GaTl2LiF6 [P-3m1] by HSEsol => calculated minimum direct band gap 6.103 eV
Ga2AlP3 [Pm], Si substituting for Al (site 1 of 2), 1 in 4 by DFT-r2SCAN => unit-cell edge length a 6.694 angstrom, length of lattice vector b 3.856 angstrom, cell parameter along the c axis 9.366 angstrom, average of the 4 shortest interatomic distances from the doping site 2.296 angstrom, volume change per atom -1.079 %
AuSnAs [C2] by optB88-vdW => mean atomic volume 26 Å³/atom
Al3AsSb2 [P6_3mc] by DFT-HSE06 => calculated minimum direct band gap 0.990 eV, hole effective mass (harmonic mean over directions) 0.244 m_e
Sc4Sb3Se [Pmm2] by r2SCAN+SOC => mean density of states in a window of roughly ±0.4 eV centred on E_F 0.376 states/eV per atom
AlGaAu2Y [P4/nmm], V_Y^0, periodic cell with 30 atoms by DFT-r2SCAN => mean density of states in a window of roughly ±0.4 eV centred on E_F 0.412 states/eV per atom
AuY2Si2 [P4/mbm] by DFT-r2SCAN => mean density of states in a window of roughly ±0.2 eV centred on E_F 0.508 states/eV per atom
CrNb5CN5 [Pm], Ta_Nb (site 2 of 5), 1 of 10 replaced by rMS-RPBEl (remark: not the ground state) => mean density of states in a window of roughly ±0.4 eV centred on E_F 0.380 states/eV per atom, spin polarization near the Fermi level 5.66 %, total spin moment per cell 5.958 Bohr magnetons, highest spin moment of any atom 2.929 Bohr magnetons